At the r2SCAN meta-GGA level, an In atom (bonded to 5 O; 2.97 Å from the defect) at two interstitial H from a split H2 (charge 0; as one H on metal and a hydroxyl; the metals nearest to either H are Zn at 1.6 Å, Zn at 1.7 Å, In at 2.6 Å, Zn at 2.6 Å and In at 2.6 Å) in amorphous In-Zn-O with In:Zn = 2:1 (remark: not checked against measurements; a learned potential made the glass; with the core hole its sign may differ) shows a ΔEB(In 1s, initial state) with respect to the pristine-film In average of 0.10 eV and an initial-state In 1s core-level shift (CLS) from the same atom's binding energy in the pristine structure of 0.20 eV.
At the r2SCAN meta-GGA level, an In atom (with a share of the trapped electrons; neighbours O at 2.17, 2.27, 2.27 and 2.40 Å; H at 1.91 Å; nearest metal Ga at 2.82 Å; 1.77 Å from the defect) at an O vacancy holding one H (charge -1; as H on metal; the missing O was bonded to 1 In, 1 Ga and 1 Zn; nearest metals In at 1.8 Å, Zn at 2.1 Å, Ga at 2.3 Å, In at 3.2 Å and In at 3.3 Å) in non-crystalline In–Ga–Zn oxide with [In]:[Ga]:[Zn] = 2:3:1 (remark: not checked against measurements; a learned potential made the glass; it may ionize in a larger cell; metals trap two of the electrons, and in HSE06 such forms are almost never as stable as charge +1; includes a lasting rearrangement of the glass; without the cell's charged background, about 0.2 eV higher per unit of positive charge; with the core hole its sign may differ) shows a ΔEB(In 1s, initial state) with respect to the pristine-film In average of 0.50 eV and an initial-state In 1s core-level shift (CLS) from the same atom's binding energy in the pristine structure of 0.11 eV.
At the r2SCAN meta-GGA level, an In atom (bonded to 6 O; to 5 O without the defect; 3.02 Å from the defect) at an O vacancy (charge 0; the missing O was bonded to 3 In; nearest metals In at 1.9 Å, In at 1.9 Å, In at 2.5 Å, In at 3.0 Å and Ga at 3.4 Å) in amorphous In-Ga-Zn oxide (In:Ga:Zn = 3:2:1) (remark: not checked against measurements; a learned potential made the glass; with the core hole its sign may differ) shows a ΔEB(In 1s, initial state) with respect to the pristine-film In average of 0.06 eV and an initial-state In 1s core-level shift (CLS) from the same atom's binding energy in the pristine structure of -0.13 eV.
At the r2SCAN meta-GGA level, an In atom (bonded to 6 O; 2.72 Å from the defect) at interstitial H (charge -1; as a hydroxyl; nearest metals Ga at 2.4 Å, In at 2.7 Å, Ga at 3.0 Å, Ga at 3.3 Å and Ga at 3.4 Å) in amorphous In-Ga-Zn oxide (In:Ga:Zn = 1:4:1) (remark: not checked against measurements; a learned potential made the glass; metals trap two of the electrons, and in HSE06 such forms are almost never as stable as charge +1; includes a lasting rearrangement of the glass; without the cell's charged background, about 0.2 eV higher per unit of positive charge; with the core hole its sign may differ) shows a ΔEB(In 1s, initial state) with respect to the pristine-film In average of 0.15 eV and an initial-state In 1s core-level shift (CLS) from the same atom's binding energy in the pristine structure of 0.69 eV.
According to r2SCAN meta-GGA, an In atom (bonded to 5 O; 3.19 Å from the defect) at an O vacancy (charge +2; the missing O was bonded to 2 In and 1 Ga; nearest metals Ga at 2.1 Å, In at 2.2 Å, In at 2.3 Å, In at 3.2 Å and Zn at 3.3 Å) in non-crystalline In–Ga–Zn oxide with [In]:[Ga]:[Zn] = 3:1:1 (remark: not checked against measurements; a learned potential made the glass; includes a lasting rearrangement of the glass; without the cell's charged background, about 0.2 eV higher per unit of positive charge; with the core hole its sign may differ) has a ΔEB(In 1s, initial state) with respect to the pristine-film In average of -0.14 eV and an initial-state In 1s core-level shift (CLS) from the same atom's binding energy in the pristine structure of -0.21 eV.
At the r2SCAN meta-GGA level, an In atom (bonded to 6 O; 2.65 Å from the defect) at interstitial H (charge +1; as a hydroxyl; nearest metals In at 2.5 Å, In at 2.7 Å, In at 2.9 Å, In at 3.2 Å and In at 3.3 Å) in amorphous In-Ga-O with In:Ga = 3:1 (remark: not checked against measurements; a learned potential made the glass; without the cell's charged background, about 0.2 eV higher per unit of positive charge; with the core hole its sign may differ) shows a ΔEB(In 1s, initial state) with respect to the pristine-film In average of 0.12 eV and an initial-state In 1s core-level shift (CLS) from the same atom's binding energy in the pristine structure of -0.05 eV.
According to r2SCAN meta-GGA, an In atom (bonded to 5 O; 3.09 Å from the defect) at interstitial H (charge -1; as H on metal; nearest metals In at 1.8 Å, Zn at 2.6 Å, In at 3.1 Å, Zn at 3.1 Å and Zn at 3.1 Å) in amorphous In-Zn-O with In:Zn = 1:1 (remark: not checked against measurements; a learned potential made the glass; usually not the lowest form at this charge; without the cell's charged background, about 0.2 eV higher per unit of positive charge; with the core hole its sign may differ) has a ΔEB(In 1s, initial state) with respect to the pristine-film In average of 0.09 eV and an initial-state In 1s core-level shift (CLS) from the same atom's binding energy in the pristine structure of 0.18 eV.
According to r2SCAN meta-GGA, an In atom (bonded to 5 O; 3.99 Å from the defect) at interstitial H (charge -1; as H on metal; nearest metals In at 1.9 Å, In at 2.0 Å, In at 2.9 Å, Zn at 3.1 Å and Zn at 3.4 Å) in amorphous In-Zn-O with In:Zn = 5:1 (remark: not checked against measurements; a learned potential made the glass; usually not the lowest form at this charge; without the cell's charged background, about 0.2 eV higher per unit of positive charge; with the core hole its sign may differ) has a ΔEB(In 1s, initial state) with respect to the pristine-film In average of 0.30 eV and an initial-state In 1s core-level shift (CLS) from the same atom's binding energy in the pristine structure of 0.07 eV.
At the r2SCAN meta-GGA level, an In atom (bonded to 5 O; 3.89 Å from the defect) at an O vacancy holding two H (charge 0; as two H on metals; the missing O was bonded to 1 In, 2 Ga and 1 Zn; nearest metals Ga at 1.7 Å, Zn at 1.8 Å, In at 2.2 Å, Ga at 3.1 Å and In at 3.7 Å) in non-crystalline In–Ga–Zn oxide with [In]:[Ga]:[Zn] = 2:1:1 (remark: not checked against measurements; a learned potential made the glass; with the core hole its sign may differ) shows a ΔEB(In 1s, initial state) with respect to the pristine-film In average of 0.23 eV and an initial-state In 1s core-level shift (CLS) from the same atom's binding energy in the pristine structure of -0.17 eV.
At the r2SCAN meta-GGA level, an In atom (bonded to 4 O; to 5 O without the defect; 2.28 Å from the defect) at an O vacancy with one H 2.2 Å away (charge -1; as H on metal; the missing O was bonded to 2 In and 2 Ga; the metals nearest to the vacant site are In at 1.5 Å, Zn at 1.7 Å, In at 2.3 Å, Ga at 2.8 Å and Ga at 3.7 Å) in non-crystalline In–Ga–Zn oxide with [In]:[Ga]:[Zn] = 4:2:3 (remark: not checked against measurements; a learned potential made the glass; metals trap two of the electrons, and in HSE06 such forms are almost never as stable as charge +1; without the cell's charged background, about 0.2 eV higher per unit of positive charge; with the core hole its sign may differ) shows a ΔEB(In 1s, initial state) with respect to the pristine-film In average of 0.51 eV and an initial-state In 1s core-level shift (CLS) from the same atom's binding energy in the pristine structure of 0.44 eV.
According to r2SCAN meta-GGA, an In atom (bonded to 6 O; 3.22 Å from the defect) at interstitial H (charge +1; as a hydroxyl; nearest metals In at 2.4 Å, In at 2.6 Å, In at 2.7 Å, Ga at 2.8 Å and Ga at 2.8 Å) in non-crystalline In–Ga–Zn oxide with [In]:[Ga]:[Zn] = 4:1:1 (remark: not checked against measurements; a learned potential made the glass; includes a lasting rearrangement of the glass; without the cell's charged background, about 0.2 eV higher per unit of positive charge; with the core hole its sign may differ) has a ΔEB(In 1s, initial state) with respect to the pristine-film In average of -0.18 eV and an initial-state In 1s core-level shift (CLS) from the same atom's binding energy in the pristine structure of 0.34 eV.
According to r2SCAN meta-GGA, an In atom (with a share of the trapped electrons; neighbours O at 2.09, 2.10 and 2.18 Å; nearest metal In at 2.81 Å; 2.47 Å from the defect) at an O vacancy holding one H (charge -1; as H on metal; the missing O was bonded to 3 In and 1 Zn; nearest metals Zn at 2.1 Å, In at 2.3 Å, In at 2.5 Å, In at 2.5 Å and In at 2.8 Å) in amorphous InGaZnO4 of low density (5.53 g/cm³) (remark: not checked against measurements; a learned potential made the glass; it may ionize in a larger cell; metals trap two of the electrons, and in HSE06 such forms are almost never as stable as charge +1; without the cell's charged background, about 0.2 eV higher per unit of positive charge; with the core hole its sign may differ) has a ΔEB(In 1s, initial state) with respect to the pristine-film In average of 0.03 eV and an initial-state In 1s core-level shift (CLS) from the same atom's binding energy in the pristine structure of -0.05 eV.
At the r2SCAN meta-GGA level, an In atom (neighbours O at 2.05, 2.13, 2.14, 2.17 and 2.26 Å; nearest metal Zn at 3.18 Å; 2.47 Å from the defect) at interstitial H (charge +1; as a hydroxyl; nearest metals In at 2.5 Å, In at 2.5 Å, In at 2.6 Å, In at 2.7 Å and In at 3.5 Å) in amorphous In-Zn-O with In:Zn = 1:2 (remark: not checked against measurements; a learned potential made the glass; includes a lasting rearrangement of the glass; without the cell's charged background, about 0.2 eV higher per unit of positive charge; with the core hole its sign may differ) shows a ΔEB(In 1s, initial state) with respect to the pristine-film In average of 0.22 eV and an initial-state In 1s core-level shift (CLS) from the same atom's binding energy in the pristine structure of 0.45 eV.
At the r2SCAN meta-GGA level, an In atom (bonded to 6 O; 3.41 Å from the defect) at interstitial H (charge +1; as a hydroxyl; nearest metals In at 2.5 Å, In at 2.6 Å, In at 2.7 Å, In at 2.7 Å and Ga at 3.2 Å) in amorphous In-Ga-O with In:Ga = 2:1 (remark: not checked against measurements; a learned potential made the glass; without the cell's charged background, about 0.2 eV higher per unit of positive charge; with the core hole its sign may differ) shows a ΔEB(In 1s, initial state) with respect to the pristine-film In average of 0.06 eV and an initial-state In 1s core-level shift (CLS) from the same atom's binding energy in the pristine structure of 0.15 eV.
At the r2SCAN meta-GGA level, an In atom (bonded to 5 O; to 4 O without the defect; 3.63 Å from the defect) at interstitial H (charge -1; as H on metal; nearest metals Zn at 1.7 Å, Zn at 1.7 Å, Zn at 2.5 Å, Zn at 2.7 Å and In at 3.0 Å) in non-crystalline In–Ga–Zn oxide with [In]:[Ga]:[Zn] = 2:1:3 (remark: not checked against measurements; a learned potential made the glass; usually not the lowest form at this charge; includes a lasting rearrangement of the glass; without the cell's charged background, about 0.2 eV higher per unit of positive charge; with the core hole its sign may differ) shows a ΔEB(In 1s, initial state) with respect to the pristine-film In average of 0.66 eV and an initial-state In 1s core-level shift (CLS) from the same atom's binding energy in the pristine structure of -0.08 eV.
At the r2SCAN meta-GGA level, an In atom (bonded to 6 O; to 5 O without the defect; 3.61 Å from the defect) at an O vacancy holding one H (charge -1; as H on metal; the missing O was bonded to 3 Ga; nearest metals Ga at 1.6 Å, Ga at 1.8 Å, Ga at 2.5 Å, Ga at 3.4 Å and Ga at 3.6 Å) in amorphous In-Ga-O with In:Ga = 1:5 (remark: not checked against measurements; a learned potential made the glass; metals trap two of the electrons, and in HSE06 such forms are almost never as stable as charge +1; without the cell's charged background, about 0.2 eV higher per unit of positive charge; with the core hole its sign may differ) shows a ΔEB(In 1s, initial state) with respect to the pristine-film In average of -0.17 eV and an initial-state In 1s core-level shift (CLS) from the same atom's binding energy in the pristine structure of -0.36 eV.
According to r2SCAN meta-GGA, an In atom (bonded to 6 O; 2.66 Å from the defect) at an O vacancy holding one H (charge -1; as H on metal; the missing O was bonded to 1 In and 3 Zn; nearest metals Zn at 1.3 Å, In at 2.0 Å, Zn at 2.1 Å, Zn at 2.3 Å and Zn at 3.1 Å) in amorphous In-Zn oxide (In:Zn = 1:3) (remark: not checked against measurements; a learned potential made the glass; it may ionize in a larger cell; metals trap two of the electrons, and in HSE06 such forms are almost never as stable as charge +1; without the cell's charged background, about 0.2 eV higher per unit of positive charge; with the core hole its sign may differ) has a ΔEB(In 1s, initial state) with respect to the pristine-film In average of 0.20 eV and an initial-state In 1s core-level shift (CLS) from the same atom's binding energy in the pristine structure of 0.11 eV.
According to r2SCAN meta-GGA, an In atom (bonded to 5 O; to 6 O without the defect; 2.72 Å from the defect) at an O vacancy (charge +2; the missing O was bonded to 4 In; nearest metals In at 2.3 Å, In at 2.5 Å, In at 2.5 Å, In at 2.7 Å and In at 3.7 Å) in amorphous-phase In2O3 (remark: not checked against measurements; a learned potential made the glass; without the cell's charged background, about 0.2 eV higher per unit of positive charge; with the core hole its sign may differ) has a ΔEB(In 1s, initial state) with respect to the pristine-film In average of 0.36 eV and an initial-state In 1s core-level shift (CLS) from the same atom's binding energy in the pristine structure of 0.17 eV.